Formula  Case  Functional  Remark  Forward reaction barrier from the adsorbed state [eV]  ΔE‡ measured from the infinitely separated reactants [eV]  Barrier for the back reaction out of an intermediate [eV]
GaN(10-10), otherwise clean, with a single In in the closest top site of the same kind not bonded to the site  reaction NH3(g) + CH3* → NH2* + CH4(g) (exchange with a surface group; the molecule's H atom bonds to the surface group's C atom, and the rest of the molecule stays on the surface) at a surface Ga atom, a neighbouring N bears H, 1.32 nm² cell  ωB97M-V//r²SCAN+rVV10  not checked against measurements; a higher saddle may lie on the way; the barrier may be largely the molecule's release from another site; the saddle may be that of another motion  1.47  -0.16  1.39